Calculated properties

r2SCAN+U run on ZnCoGeO4 (space group P4122), at 300 K finished: phonon frequency at which cumulative κ_lat reaches 50% of the total = 64 cm^-1, phonon frequency at which cumulative κ_lat reaches 90% of the total = 118 cm^-1
r2SCAN meta-GGA run on monoclinic ordered GeSe₀.₅S₁.₅ (space group Cm) finished: NLO coefficient d_powder = 2.17 pm/V, maximum second-order NLO coefficient d for co-polarized fundamental and SH waves = 3.32 pm/V, Miller coefficient = 0.041 pm/V
r2SCAN with spin–orbit coupling run on tetragonal Cu₂MgGeTe₄ (space group I-42m) (remark: The undoped crystal's own electrons and holes change the coefficient by 10 μV/K or more up to 10¹⁸ per cm³ at 300 K, up to 10¹⁹ at 600 K and up to 10²⁰ at 900 K, and the second set's often at heavier doping and lower temperature too. Those values hang on the gap, and on giving electrons and holes the same relaxation time. r2SCAN usually makes a gap too narrow. HSE06 gives these bands a gap of 0.71 eV) finished: intrinsic Seebeck coefficient along the a axis at room temperature = -109 μV/K, intrinsic Seebeck coefficient along the a axis at 600 K = -63 μV/K, intrinsic Seebeck coefficient along the a axis at 900 K = -29 μV/K, intrinsic c-axis thermopower at room temperature = 31 μV/K, intrinsic c-axis thermopower at 600 K = 58 μV/K, intrinsic c-axis thermopower at 900 K = 100 μV/K
r2SCAN with spin–orbit coupling run on monoclinic lanthanum bismuth oxide (LaBi₅O₉) (space group Cm), electrons finished: S (900 K, doping 1e+18 cm⁻³) = -681 μV/K, S (900 K, doping 1e+19 cm⁻³) = -483 μV/K, S (900 K, doping 1e+20 cm⁻³) = -286 μV/K, S (900 K, doping 1e+21 cm⁻³) = -104 μV/K
r2SCAN meta-GGA run on InAl3P4 (space group P-43m) finished: r2SCAN band gap at room temperature = 1.90 eV
r2SCAN+U run on monoclinic lead cobalt tungsten oxide (Pb₂CoWO₆) (space group C2/m) finished: E_f = -1.71 eV per atom
r2SCAN meta-GGA run on B6O (space group R-3m), at 600 K finished: third- to second-order force ratio F_3/F_2 in percent at classical thermal displacements = 16, four-phonon percentage of the total scattering rate of heat-carrying phonons = 3, Wigner coherence term as a percentage of total κ_L = 1
r2SCAN meta-GGA run on tetragonal Mg₃BN₃ (space group P4/mmm), evaluated at temperature T = 600 K finished: wavenumber below which modes carry 50% of the heat in a polycrystal with 100 nm grains = 188 cm^-1, wavenumber below which modes carry 90% of the heat in a polycrystal with 100 nm grains = 370 cm^-1